Simulation summary

formula & system & functional & remark & height above the topmost non-hydrogen atom of the adsorbate-free surface [Å] \\
\hline
clean GaN(10-10) & F atom (bonded to Ga of the surface; F-surface Ga 1.78 Å) of reacted NF3 (split into N2 (with N from the slab, on Ga) and 3 × F (on Ga)), surface coverage 1.01 nm⁻² & r2SCAN+rVV10 & other products may be lower & 1.7 \\
bare Cu(111) & N atom (bonded to 2 C and Ti; N-C 1.45 Å, N-Ti 1.94 Å) of intact adsorbed Ti(NMe2)4, coverage 0.67 per nm² & r2SCAN+rVV10 & - & 4.8 \\
bare GaAs(110) & F atom (in F3S, which has no bond to the surface; bonded to S; F-S 1.57 Å; one of 2 alike) of reacted SF6 (split into F3S (with no bond to the surface) and 3 × F (on Ga)), coverage 0.74 per nm² & r2SCAN+rVV10 & other products may be lower & 1.8 \\
bare m-HfO2(-111) surface & Cl atom (in Cl3Si; bonded to Si, and to Hf of the surface; Cl-Si 2.22 Å, Cl-surface Hf 2.67 Å) of the adsorbed product of the step SiCl3* → SiCl2* + Cl* (earlier: Si2Cl6 dissociates at its bond to SiCl3; SiCl3 = trichlorosilyl), surface coverage 0.76 nm⁻² & r2SCAN+rVV10 & the product may have lower forms & 1.3 \\
hydroxylated monoclinic ZrO2(-111), with 4.5 bridging OH per nm² & Cl atom (in Cl3Ti; bonded to Ti, and to Zr of the surface; Cl-Ti 2.36 Å, Cl-surface Zr 2.72 Å) of the adsorbed product of the step O-H* + TiCl4 → O-TiCl3* + HCl, coverage 0.75 per nm² & r2SCAN+rVV10 & the product may have lower forms & 0.9 \\
amorphous Si3N4 with 4.3 NH2 and 4.3 NH per nm² & C atom (in C11H20O2; bonded to 4 C; C-C 1.53 to 1.57 Å) of reacted 2,2,6,6-tetramethyl-3,5-heptanedione (enol) (inserted into a surface Si-N bond), coverage 0.43 per nm² & r2SCAN+rVV10 & one small patch, and a learned potential made the glass; the surface is metastable, as it has a lower form; other products may be lower & 1.4 \\
F-terminated Si(100)-(2×1) (one F per dimer atom) & N atom (in C8H24N4Ta; bonded to 2 C and Ta; N-C 1.45 Å, N-Ta 2.00 Å; one of 2 alike) of reacted Ta(NMe2)5 (split into C8H24FN4Ta (with F from the slab, with no bond to the surface) and C2H6N (on Si)), surface coverage 0.85 nm⁻² & r2SCAN+rVV10 & other products may be lower & 4.4 \\